Computed values

ordered W<sub>0.75</sub>Mo<sub>0.25</sub>SeS (No. 187), electrons as charge carriers by HSE06+SOC => S at carrier concentration 1e+18 cm⁻³ and T = 600 K -558 μV K⁻¹, S at carrier concentration 1e+19 cm⁻³ and T = 600 K -360 μV K⁻¹, S at carrier concentration 1e+20 cm⁻³ and T = 600 K -168 μV K⁻¹, S at carrier concentration 1e+21 cm⁻³ and T = 600 K -66 μV K⁻¹